Calculated properties

ωB97M-V//ωB97X-D3(BJ) predicts that the gas-phase dissociation PF3⁻ → PF2⁻ + F (remark: not checked against measurements; the ion is at best metastable) has a dissociation energy at 0 K of 4.53 eV.
PBEsol on HSE06 geometries predicts that a vacancy of Zr in ZrSiO4 (I41/amd) (charge +1, spin 1/2, about C1 symmetry, nucleus: Zr with 8 O at 2.09 to 2.30 Å, 4.21 Å from the atom with the most spin) (remark: the state is in doubt; the isotropic part is numerically unsure by about 3 MHz; the isotropic part lacks core polarization) has an isotropic ⁹¹Zr hyperfine coupling a of 0.90 MHz.
r²SCAN predicts that an In atom (with a share of the trapped electrons; neighbours O at 2.15, 2.15, 2.28, 2.40 and 2.59 Å; nearest metal In at 2.90 Å; 2.73 Å from the defect) at interstitial H (charge -1; as a hydroxyl; nearest metals In at 2.6 Å, In at 2.6 Å, In at 2.7 Å, Ga at 2.8 Å and In at 2.8 Å) in amorphous In-Ga-Zn oxide (In:Ga:Zn = 2:2:1) (remark: not checked against measurements; a learned potential made the glass; it may ionize in a larger cell; metals trap two of the electrons, and in HSE06 such forms are almost never as stable as charge +1; without the cell's charged background, about 0.2 eV higher per unit of positive charge; with the core hole its sign may differ) has an initial-state In 1s binding-energy shift (relative to its element's mean in the defect-free film) of -0.01 eV and an initial-state In 1s binding-energy shift (relative to the same atom without the defect) of -0.07 eV.
r²SCAN+rVV10 gives C2H4 adsorbed on fluorinated rutile TiO2(110), with 5.2 terminal F and 5.2 bridging F per nm² (coverage 0.87 per nm², intact) (remark: the surface is metastable, as it has a lower form) a deformation energy of the surface of 0.01 eV, a deformation energy of the adsorbate of 0.00 eV, an interaction energy of the deformed adsorbate and surface of -0.24 eV, a nonlocal dispersion term of the adsorption energy of -0.14 eV, a zero-point energy change on adsorption of 0.02 eV and a highest harmonic wavenumber of the adsorbate of 3221 cm-1.
LAK on r²SCAN geometries predicts that an In atom (bonded to 4 O; to 5 O without the defect; 3.79 Å from the defect) at an O vacancy (charge 0; the missing O was bonded to 1 In, 1 Ga and 2 Zn; nearest metals Ga at 1.6 Å, Zn at 1.9 Å, Zn at 2.5 Å, In at 2.5 Å and Ga at 3.5 Å) in melt-quenched amorphous InGaZnO4 (quench rate 3 K/ps) (remark: such values missed their lab check, which had only other elements; a learned potential made the glass) has a quadrupole coupling C_Q of ¹¹⁵In of 180 MHz.
optB88-vdW//rev-vdW-DF2 gives a CuAl(100) slab (C2/m) (outer planes as cut: Cu/Cu/Al/Al at depths of 0.0/0.2/1.0/1.3 Å, axes: 12.1 × 4.1 × 6.9 Å) (remark: not checked against measurements) a work function of 4.42 eV.
PBEsol ΔSCF on r²SCAN+rVV10 geometries gives a surface O atom (bonded to H and Si, and to Hf of the adsorbate; level with the adsorbate-free surface's top heavy atom) beside the adsorbed product of the step O-H* + HfCp(NMe2)3 → O-Hf(NMe2)3* + CpH on SiO2(101) (α-cristobalite, single SiOH: 4.9 nm⁻²) (adsorbate coverage of 0.61 per nm²) (remark: its lab check passed, but had no case like this; the product may have lower forms) a core-level O 1s binding energy (from the vacuum level of the adsorbate-free surface, calibrated to one measured line) of 538.85 eV and a core-level O 1s binding-energy shift (relative to the substrate's own line) of 0.91 eV.
rev-vdW-DF2 predicts that W(110) with adsorbed WO2Br has a shortest bond from adsorbate W to surface W of 2.60 Å, a shortest bond from adsorbate O to surface W of 2.03 Å, a W-Br bond length within the adsorbate of 2.46 Å and a longest W-O bond length within the adsorbate of 2.19 Å.